Calculated properties

We ran DFT (PBE) on Pb3ZrTi2O9 (Cmm2) (+1.2% uniaxial strain along [010]) and found that its longest distance from O to its first shell of neighbours is 2.108 Å and its mean transverse strain is -0.980 %.
We ran DFT (PBE) on ramsdellite MnO2 (Pnma) (-1.5% biaxial strain in the (001) plane) and found that its longest distance from O to its first shell of neighbours is 1.924 Å and its strain normal to the (001) plane is 2.177 %.